First-principles data

Within DFT (r2SCAN), Zr₄CuO₂ (Cmcm) is found to have an absorption cross section per particle volume (C_abs/V) for a small sphere immersed in water, 400 to 700 nm of 16 μm²/μm³ and an absorption cross section per particle volume (C_abs/V) for a small sphere immersed in water, 700 to 1350 nm of 5.0 μm²/μm³.

Within DFT (r2SCAN), Nb7W (I4/mmm) is found to have an absorption cross section per particle volume (C_abs/V) for a small sphere immersed in water, 400 to 700 nm of 12 μm²/μm³ and an absorption cross section per particle volume (C_abs/V) for a small sphere immersed in water, 700 to 1350 nm of 4.8 μm²/μm³.